First-principles data

Mo2RhTi2(110) surface (I4/mmm, no. 139), d_slab = 8.8 Å
functional: PBEsol
DOS near EF (about ±0.2 eV): 0.852 states/eV per atom

ordered ZnS0.875Se0.125 (P-4m2, no. 115), In-on-Zn substitution (site 3 of 4), dopant: In, 12.5%
functional: LDA
calculated largest spacing between adjacent energy levels near the Fermi level: 0.764 eV
calculated E_gap (HOMO-LUMO): 0.000 eV

Cl2Cs2I2Sn(100) surface (I4/mmm, no. 139), d_slab = 5.5 Å
functional: HSE06
specific surface energy: 0.09 J/m2

orthorhombic-I hafnium oxide(010) surface (Pbca, no. 61), d_slab = 10.0 Å
functional: HISS+SOC
calculated band gap: 6.11 eV
observed: bulk HfO2 (monoclinic, P21/c): band gap = 6.0 eV (approximate)

Fe3Sb2Ti2(11-20) surface (R3m, no. 160), d_slab = 4.2 Å
functional: r²SCAN+rVV10
calculated Eg^dir: 0.294 eV

AsInP2Se6 (P2_1, no. 4)
functional: PBEsol
directionally averaged hole effective mass (harmonic mean): 0.412 m0

AgAu2In(100) surface (I-4m2, no. 119), d_slab = 4.1 Å
functional: HSE06
remark: doubtful: it includes the strain energy of another functional's geometry
specific surface energy: 0.78 J/m2

Al3GaIn2Sb6 (Pmm2, no. 25), neutral Ga-on-In antisite, 48 atoms per supercell, pure elements as reference
functional: r²SCAN+D4
formation energy: 0.02 eV